Au2Ga in P63/mmc by DFT (r2SCAN) => density of states within about 0.2 eV of the Fermi energy 0.302 states/eV per atom
ordered V<sub>3</sub>Te<sub>0.5</sub>Se<sub>0.5</sub> in P-3, #147 by MACE-MPA-0 (machine-learned potential) => ΔE<sub>f</sub> -0.1 eV/atom
RbCaSbBr6 in P-31m by HLE17 => CBM effective mass 1.53 mₑ
In<sub>2</sub>AlP<sub>2</sub>As in P3m1, #156, ε<sub>biax</sub> = +1.6% in the (0001) plane by hybrid DFT (HSE06) => strain component in the direction normal to (0001) -0.813 %
TaPd<sub>2</sub>Au in I4/mmm, #139, at the lattice parameters of TaPd<sub>2</sub>Cu by DFT (r2SCAN) => Debye temperature Θ<sub>D</sub> from the average sound velocity 352.2 K
Ge2Bi2Se5, sheet by mTASK => calculated energy band gap 1.3 eV
SrAg2IrF8 in P2/m by DFT (r2SCAN) => density of states within about 0.4 eV of the Fermi energy 0.397 states/eV per atom, spin polarization near the Fermi level -47.31 %, maximum site-projected spin moment 0.540 Bohr magnetons
Ba<sub>2</sub>LaIrO<sub>6</sub> in C2/m, #12, ε<sub>biax</sub> = -0.5% in the (001) plane by DFT (r2SCAN) => net magnetic moment μ 0.2 μB/atom
C<sub>8</sub>H<sub>10</sub> in Pbca, #61, ε<sub>biax</sub> = -3% in the (100) plane by PET-OMat-S+D3(BJ) (machine-learned potential) (remark: without LO-TO splitting) => maximum zone-center phonon frequency (no LO-TO splitting) 3361 cm-1
Nb<sub>3</sub>Pd<sub>4</sub> in I4/mmm, #139 by MACE-MPA-0 (machine-learned potential) => elastic constant C<sub>11</sub> 192.2 GPa, elastic constant C<sub>12</sub> 196.9 GPa, elastic constant C<sub>13</sub> 141.2 GPa, elastic constant C<sub>33</sub> 261.6 GPa, elastic constant C<sub>44</sub> 70.58 GPa
TiAl7 in Fm-3m by SevenNet-l3i5 (machine-learned potential) => polycrystalline longitudinal sound velocity 6.589 km/s, polycrystalline shear wave velocity 3.035 km/s, Debye temperature Θ<sub>D</sub> from the average sound velocity 402.8 K
LaAsSb in P4/nmm by TM => V/N 26 Å³ per atom
ordered Ba<sub>0.5</sub>Sr<sub>0.5</sub>AgSb in P-3m1, #164 by hybrid DFT (HSE06) => calculated minimum direct band gap 0.977 eV
Fe2GaSi in P4/mmm by DFT (PBEsol) => lattice parameter a 2.771 Å, c lattice constant 5.666 Å, ρ<sub>calc</sub> 7.997 g/cm^3, ⟨d<sub>NN</sub>⟩ 2.392 Å
CuRh2O4 in Fd-3m by SCAN => calculated energy band gap 0.0 eV
PbBi<sub>2</sub>Te<sub>2</sub>Se<sub>2</sub> in P2/m, #10, +3% strain applied along the [100] axis by rev-vdW-DF2 (remark: doubtful: the gap is so narrow that the bands may be inverted) => direction-averaged hole mass m<sub>h</sub> (harmonic mean) 0.139 mₑ
Mn3CoNi4 in P4/mmm, +1.5% biaxial strain in the (001) plane by DFT (PBEsol) => net magnetic moment μ 1.1 μB/atom
In<sub>2</sub>Se (indium(I) selenide) in Fmm2, #42, at 6 gigapascals by hybrid DFT (HSE06) => density of states within about 0.2 eV of the Fermi energy 0.245 states/eV per atom, mean Fermi speed 12.69 10⁵ m/s
CrAu<sub>3</sub> in I4/mmm, #139 by PBEsol+DMFT => largest long-lived d-shell local moment in the paramagnetic state 4.423 Bohr magnetons, maximum equal-time d-shell moment 4.494 Bohr magnetons
MgCdZn<sub>4</sub>Se<sub>6</sub> in P3m1, #156, -1.5% strain applied along the [1-100] axis by r2SCANh => calculated energy band gap 2.0 eV
SrVF6 in Fm-3m by DFT-LDA => net magnetic moment μ 0.1 μB/atom
Nb<sub>2</sub>VW<sub>3</sub> in P4/mmm, #123 by hybrid DFT (HSE06) => calculated energy band gap 0.0 eV
B2SbAs in Cm, +1% uniaxial strain along [100] by hybrid DFT (HSE06) => V/N 16 Å³ per atom
Cu2HgTiS4 in I-42m, +2.25% uniaxial strain along [100] by hybrid DFT (HSE06) => V/N 20 Å³ per atom